Computed values

When Y_Sc^× in trigonal YScAlN3 (yttrium scandium aluminum nitride) [P3m1] (relative to the pure elements, supercell of 24 atoms) is calculated with LDA (remark: doubtful: it includes the strain energy of another functional's geometry), the formation energy is 0.60 eV.
We ran LDA on the (001) surface of beta-Ga2O3 [C2/m] (5.6 Å film) and found that its E_vac − E_VBM is 7.07 eV.